Simulation summary

When the elementary step CH3CH(CH3)OH* → CH3C(CH3)OH* + H* over Mo(110) in the presence of 1.7 adsorbed PhEt molecules per nm² (1.75 nm² cell, PhEt: ethylbenzene) is calculated with optB88-vdW//rev-vdW-DF2 (remark: the same calculation in rev-vdW-DF2 missed its lab check on clean surfaces' barriers; the search may have missed a lower arrangement of the layer; the clean surface's cell may differ in width), the change in apparent activation energy relative to the clean surface, both measured from the gas phase is 0.26 eV. We ran rev-vdW-DF2 on the reaction Ru(dmbd)(CO)3* → Ru(CO)3* + dmbd* on Ru(0001) precovered with 7.5 CO per nm² (1.59 nm² cell, dmbd: 2,3-dimethylbutadiene) (remark: this method missed its lab check on clean surfaces' barriers; the clean surface's value is doubtful; DFT didn't follow the whole path; an earlier saddle may be higher) and found that its change in apparent activation energy relative to the clean surface, both measured from the gas phase is 1.43 eV. We ran rev-vdW-DF2 on the reaction Ir(hfac)(CO)2* → Ir(CO)2* + hfac* on Ir(211) precovered with 7.7 NH per nm² (1.82 nm² cell, hfac: hexafluoroacetylacetonate) (remark: this method missed its lab check on clean surfaces' barriers; the barrier may be far too high, as the path may not begin at the reactant's lowest pose; DFT didn't follow the whole path; it binds differently on the clean surface) and found that its change in apparent activation energy relative to the clean surface, both measured from the gas phase is 3.01 eV. We ran optB88-vdW//rev-vdW-DF2 on the reaction HCOOH* → COOH* + H* on Rh(211) precovered with 1.7 hfac per nm² (1.78 nm² cell, hfac: hexafluoroacetylacetonate) (remark: the same calculation in rev-vdW-DF2 missed its lab check on clean surfaces' barriers; the layer has a lower arrangement that the search missed; the search may have missed a lower arrangement of the layer; the saddle is mainly another motion than the bond's breaking; the clean surface's cell may differ in width) and found that its change in apparent activation energy relative to the clean surface, both measured from the gas phase is 0.10 eV.